the reaction CH3CH2I* → CH3CHI* + H* on Mo(110) precovered with 2.3 (Cp) per nm² (1.75 nm² cell) was studied in r2SCAN+rVV10//rev-vdW-DF2 (remark: the same calculation in rev-vdW-DF2 missed its lab check on clean surfaces' barriers; any barrier to entering the layer is left out; only an estimate, as no saddle converged; a reactant or product has no intact minimum; further bonds break past the saddle), where its saddle-point energy with respect to the gaseous reactant equals -1.21 eV.

the surface step Ru(acac)3* → Ru(CH₃C(O)CHC(CH₂)O)(acac)2* + H* on a slab of Ru(101̄5) carrying 5.9 preadsorbed O atoms per nm² (1.69 nm² cell, acac: acetylacetonate) was studied in RPBE//rev-vdW-DF2 (remark: the layer rearranges into a higher form than its reference, and a lower one may exist; the search may have missed a lower arrangement of the layer), where its saddle-point energy with respect to the gaseous reactant equals 2.26 eV and its transition-state destabilisation relative to the clean surface, both energies referenced to the gas (positive = less stable) equals 2.97 eV.

Within rev-vdW-DF2, the reaction Rh(Me-amd)(CO)2* → Rh(CO)2* + Me-amd* on Rh(111) precovered with 7.6 CO per nm² (1.57 nm² cell, Me-amd: N,N'-dimethylacetamidinate) (remark: this method missed its lab check on clean surfaces' barriers; any barrier to entering the layer is left out) is found to have a saddle-point energy with respect to the gaseous reactant of -2.21 eV.